the tetragonal (P42/nmc) phase of ZrO2 doped with Pr on 12.5% of cation sites, with 3.12% of the O sites vacant for charge compensation (relaxed lattice parameters and positions (zero stress), one Zr28Pr4O62 SQS, no configurational averaging) was studied in r²SCAN+rVV10, where its mean Pr charge state from Bader partitioning, positive for electron loss equals 2.23 e, its mean Zr charge state from Bader partitioning, positive for electron loss equals 2.69 e and its mean O charge state from Bader partitioning, positive for electron loss equals -1.36 e.